First-principles data

Sr2SiS4 in Ama2, #40, neutral missing S atom (3-fold site), 28-atom cell, from the pure elements | PET-MAD-S 1.6 (machine-learned potential) | ΔEf 3.31 eV
CsZnCdBO3Cl2 in R3, #146 | r2SCAN | excess enthalpy over a mechanical mixture of R32 CsZn2BO3Cl2 and R32 CsCd2BO3Cl2 -1.910 meV per atom
A15 Ta3Au in Pm-3n, Sc substituting for Ta, 8.33% Sc | r2SCAN | unit cell dimension a 5.222 Å | mean dopant-site bond length (CN = 14) 3.055 Å | relative change in volume per atom 0.689 %
SiGeS4 in I4_1/a, #88 | MACE-MPA-0+D3(BJ) (machine-learned potential) | ΔEf -0.54 eV/atom
Mn2Co4ZnIn in P4/mmm, #123 | HSE06 | magnetization M 1.76 μB/atom
Cs4FeO3 in P-1, #2 | HSE06 | theoretical largest gap near EF 1.921 eV | theoretical highest occupied to lowest unoccupied eigenvalue gap 1.921 eV | largest single-site spin moment (m_max) 3.407 μ_B
TiNb in I4/mmm, #139, (110) surface plane, 14.7 Å film | r2SCAN | ⟨dNN⟩ 2.763 Å | extent of the slab's atomic coordinates along the surface normal 12.88 Å | separation of the closest pair of atoms 2.701 Å
Sc2NS in P6_3/mmc, #194, (11-20) surface plane, 5.0 Å film | r2SCAN+D3(BJ) | mean density of states in a window of roughly ±0.2 eV centred on EF 0.782 states/eV per atom
NiAl7 in Fm-3m, #225, substitutional Cu on the Ni site, 1 in 4 | HSE06 | substitution energy 0.61 eV
GaAl4P2As3 in Imm2, #44 | PBEsol | cell volume per atom 21.8 A^3/atom
InAlO3 in Pnma, (100) surface, 10.5 Å film | HISS+SOC (remark: doubtful: it includes the strain energy of another functional's geometry) | γ_surf 1.63 J m-2
SrCo2N2 in I4/mcm, (100) surface, 12.0 Å film | PBEsol+U (remark: doubtful: it includes the strain energy of another functional's geometry) | γ_surf 2.10 J m-2
Hf2ZrMo3N6 in P-62m, #189 | PET-OMat-S (machine-learned potential) | shear modulus (VRH average) 174.9 GPa | Young's modulus (Voigt–Reuss–Hill average) 438.0 GPa | elastic stiffness constant C11 514.9 GPa | elastic stiffness constant C12 159.2 GPa | elastic stiffness constant C13 179.7 GPa | elastic stiffness constant C33 589.4 GPa
Mn2Ge in P6_3/mmc, #194, (10-10) surface plane, 14.2 Å film | r2SCAN (remark: doubtful: it includes the strain energy of another functional's geometry) | γ_surf 1.18 J m-2
CsCl-type RhIn in Pm-3m, #221, substitutional Mn on the Rh site, 1 in 16 | HSE06 | substitution energy 3.59 eV
LaBiO4 in C2/c, #15 | MACE-MPA-0 (machine-learned potential) | ΔEf -2.16 eV/atom
AsNbO4 in P-1, #2, 2D form, 1 layer | SevenNet-0+D3(BJ) (machine-learned potential) | ΔEf -1.89 eV/atom
Rb2Na3Br5 in C2/m, #12, neutral missing Rb atom, 30-atom cell | PBEsol+D3(BJ) | total spin moment per cell 0.984 μ_B | largest single-site spin moment (m_max) 0.119 μ_B
TaWCr2 in Fm-3m, #225, (110) surface plane, 4.3 Å film | rev-vdW-DF2 | work function φ 4.67 eV
MgHgS2 in Pmc2_1, #26 | HSEsol | theoretical band gap 2.10 eV
Cd2SeTe in Pmc2_1, #26, substitutional Sb on the Se site, 1 in 8 | r2SCAN | theoretical largest gap near EF 0.500 eV | theoretical highest occupied to lowest unoccupied eigenvalue gap 0.164 eV
Hf5NiSb3 in P6_3/mcm, #193, neutral missing Ni atom, 36-atom cell | MS1 | mean density of states in a window of roughly ±0.4 eV centred on EF 0.628 states/eV per atom
Ti3IrCo2 in P4/mmm | PBEsol | bulk modulus B 199 GPa
InGa5S6 in P3m1, #156, substitutional Pb on the In site, 1 in 4 | LDA (remark: doubtful: it includes the strain energy of another functional's geometry) | substitution energy 1.78 eV
PbCd3SeTe3 in Pmm2, #25, neutral Te on the Se site, 32-atom cell, from the pure elements | rev-vdW-DF2 (remark: doubtful: it includes the strain energy of another functional's geometry) | ΔEf 0.48 eV
chromium aluminum carbide MAX phase in P6_3/mmc, #194, substitutional Ta on the Cr site, 1 in 16 | PBEsol (remark: doubtful: the cells may be in different spin or electronic states, so their differences needn't come from the stated change) | substitution energy -0.07 eV
TiTaB3 in Cmcm | r2SCAN | unit cell dimension a 3.258 Å | cell length b 19.20 Å | unit-cell parameter c 3.077 Å | volumetric mass density 9.016 g/cm^3 | ⟨dNN⟩ 2.007 Å | separation of the closest pair of atoms 1.741 Å
BeCdGe2As4 in I-4, #82 | HSE06 | theoretical band gap 1.05 eV
W3Mo in P4/nmm, (100) surface, 4.7 Å film | r2SCAN | mean density of states in a window of roughly ±0.2 eV centred on EF 1.254 states/eV per atom
Fe2CoAl4 in I4/mmm, #139, neutral missing Fe atom, 28-atom cell | MS-B86bl (remark: doubtful: the average over energy may be far from the value at the Fermi level itself, and can even change the other way) | mean density of states in a window of roughly ±0.4 eV centred on EF 0.632 states/eV per atom
Y3PtAuAgIn3 in P3, #143, neutral Y self-interstitial, 27-atom cell | PBEsol | mean density of states in a window of roughly ±0.4 eV centred on EF 0.452 states/eV per atom
BaAgBi in P4/nmm, #129, (100) surface plane, 5.0 Å film | PBEsol | γ_surf 0.59 J m-2